Calculated properties

With r2SCAN+rVV10, we obtain for a surface Ru atom (bonded to 9 Ru, and to 2 C of the adsorbate; 0.2 Å above the adsorbate-free surface's top heavy atom) beside intact adsorbed tricarbonyl(1,3-cyclohexadiene)ruthenium on bare Ru(0001) (coverage 0.99 per nm²) (remark: at best metastable, as a reacted form is lower) a shortest Ru-Ru bond distance of 2.68 Å, a longest Ru–Ru bond length of 2.81 Å, a closest Ru–C contact distance to the adsorbate of 2.19 Å and a d_max(Ru–C_ads) of 2.20 Å.